At the r2SCAN level, the 14 non-hydroxyl O atoms (those within 4 Å of the defect) at interstitial H (charge +1; as a hydroxyl; nearest metals Ga at 2.4 Å, Ga at 2.5 Å, Ga at 2.5 Å, Ga at 2.6 Å and Ga at 3.0 Å) in amorphous Ga2O3 (remark: not checked against measurements; a learned potential made the glass; without the cell's charged background, about 0.2 eV higher per unit of positive charge) shows an average initial-state O 1s core-level binding energy shift relative to the same atoms in the defect-free structure of 0.11 eV.
According to r2SCAN, the 10 non-hydroxyl O atoms (those within 4 Å of the defect) at interstitial H (charge +1; as a hydroxyl; nearest metals Zn at 2.5 Å, Zn at 2.5 Å, In at 2.7 Å, In at 2.7 Å and In at 2.7 Å) in a-In–Ga–Zn–O with cation ratio In:Ga:Zn = 1:1:2 (remark: not checked against measurements; a learned potential made the glass; includes a lasting rearrangement of the glass; without the cell's charged background, about 0.2 eV higher per unit of positive charge) has an average initial-state O 1s core-level binding energy shift relative to the same atoms in the defect-free structure of 0.10 eV.
According to r2SCAN, the 17 non-hydroxyl O atoms (those within 4 Å of the defect) at an O vacancy holding two H (charge +2; as one H on metal and a hydroxyl; the missing O was bonded to 3 In; nearest metals In at 2.1 Å, In at 2.1 Å, In at 2.2 Å, In at 3.0 Å and In at 3.5 Å) in a-In–Ga–Zn–O with cation ratio In:Ga:Zn = 4:1:1 (remark: not checked against measurements; a learned potential made the glass; the structure isn't a minimum in HSE06; without the cell's charged background, about 0.2 eV higher per unit of positive charge) has an average initial-state O 1s core-level binding energy shift relative to the same atoms in the defect-free structure of 0.21 eV.
At the r2SCAN level, the 14 non-hydroxyl O atoms (those within 4 Å of the defect) at interstitial H (charge -1; as a hydroxyl; nearest metals Ga at 2.4 Å, Ga at 2.4 Å, Ga at 2.7 Å, Zn at 2.8 Å and Ga at 3.1 Å) in amorphous gallium zinc oxide with an atomic Ga:Zn ratio of 2:1 (remark: not checked against measurements; a learned potential made the glass; metals trap two of the electrons; includes a lasting rearrangement of the glass; without the cell's charged background, about 0.2 eV higher per unit of positive charge) shows an average initial-state O 1s core-level binding energy shift relative to the same atoms in the defect-free structure of 0.08 eV.
According to r2SCAN, the 12 O atoms (those within 4 Å of the defect) at interstitial H (charge -1; as H on metal; nearest metals Zn at 1.6 Å, Zn at 1.8 Å, Zn at 3.1 Å, Zn at 3.2 Å and Ga at 3.3 Å) in amorphous Ga-Zn oxide (Ga:Zn = 1:5) (remark: not checked against measurements; a learned potential made the glass; usually not the lowest form at this charge; without the cell's charged background, about 0.2 eV higher per unit of positive charge) has an average initial-state O 1s core-level binding energy shift relative to the same atoms in the defect-free structure of -0.07 eV.
At the r2SCAN level, the 14 O atoms (those within 4 Å of the defect) at an O vacancy (charge +2; the missing O was bonded to 1 In and 2 Ga; nearest metals Ga at 2.1 Å, In at 2.3 Å, Ga at 2.4 Å, Ga at 3.0 Å and In at 3.5 Å) in amorphous indium gallium oxide with an atomic In:Ga ratio of 1:1 (remark: not checked against measurements; a learned potential made the glass; without the cell's charged background, about 0.2 eV higher per unit of positive charge) shows an average initial-state O 1s core-level binding energy shift relative to the same atoms in the defect-free structure of 0.32 eV.
According to r2SCAN, the 11 O atoms (those within 4 Å of the defect) at an O vacancy (charge 0; the missing O was bonded to 4 In; nearest metals In at 1.7 Å, In at 2.2 Å, In at 2.3 Å, In at 2.6 Å and In at 3.8 Å) in amorphous In2O3 (remark: not checked against measurements; a learned potential made the glass; it may ionize in a larger cell; includes a lasting rearrangement of the glass) has an average initial-state O 1s core-level binding energy shift relative to the same atoms in the defect-free structure of 0.11 eV.
At the r2SCAN level, the 12 O atoms (those within 4 Å of the defect) at an O vacancy (charge +2; the missing O was bonded to 2 In and 2 Zn; nearest metals In at 1.8 Å, Zn at 2.0 Å, Zn at 2.3 Å, In at 3.0 Å and Ga at 3.3 Å) in a-In–Ga–Zn–O with cation ratio In:Ga:Zn = 2:3:1 (remark: not checked against measurements; a learned potential made the glass; without the cell's charged background, about 0.2 eV higher per unit of positive charge) shows an average initial-state O 1s core-level binding energy shift relative to the same atoms in the defect-free structure of -0.16 eV.
According to r2SCAN, the 13 O atoms (those within 4 Å of the defect) at an O vacancy (charge +2; the missing O was bonded to 4 Zn; nearest metals Zn at 2.2 Å, Zn at 2.4 Å, Zn at 2.5 Å, Zn at 2.8 Å and Zn at 3.5 Å) in amorphous In-Zn oxide (In:Zn = 1:3) (remark: not checked against measurements; a learned potential made the glass; without the cell's charged background, about 0.2 eV higher per unit of positive charge) has an average initial-state O 1s core-level binding energy shift relative to the same atoms in the defect-free structure of 0.25 eV.
At the r2SCAN level, the 13 O atoms (those within 4 Å of the defect) at an O vacancy holding one H (charge -1; as H on metal; the missing O was bonded to 3 In and 1 Zn; nearest metals In at 2.2 Å, In at 2.2 Å, Zn at 2.3 Å, In at 2.3 Å and In at 3.1 Å) in amorphous In-Zn oxide (In:Zn = 1:2) (remark: not checked against measurements; a learned potential made the glass; it may ionize in a larger cell; metals trap two of the electrons, and in HSE06 such forms are almost never as stable as charge +1; without the cell's charged background, about 0.2 eV higher per unit of positive charge) shows an average initial-state O 1s core-level binding energy shift relative to the same atoms in the defect-free structure of 0.00 eV.
According to r2SCAN, the 13 O atoms (those within 4 Å of the defect) at an O vacancy (charge +2; the missing O was bonded to 4 Zn; nearest metals Zn at 2.1 Å, Zn at 2.4 Å, Zn at 2.5 Å, Zn at 3.1 Å and Zn at 3.2 Å) in amorphous indium zinc oxide with an atomic In:Zn ratio of 1:5 (remark: not checked against measurements; a learned potential made the glass; includes a lasting rearrangement of the glass; without the cell's charged background, about 0.2 eV higher per unit of positive charge) has an average initial-state O 1s core-level binding energy shift relative to the same atoms in the defect-free structure of 0.16 eV.
According to r2SCAN, the 14 non-hydroxyl O atoms (those within 4 Å of the defect) at interstitial H (charge -1; as a hydroxyl; nearest metals Ga at 2.4 Å, In at 2.6 Å, Ga at 2.7 Å, Ga at 2.8 Å and Ga at 3.1 Å) in amorphous indium gallium oxide with an atomic In:Ga ratio of 1:2 (remark: not checked against measurements; a learned potential made the glass; metals trap two of the electrons, and in HSE06 such forms are almost never as stable as charge +1; includes a lasting rearrangement of the glass; without the cell's charged background, about 0.2 eV higher per unit of positive charge) has an average initial-state O 1s core-level binding energy shift relative to the same atoms in the defect-free structure of -0.05 eV.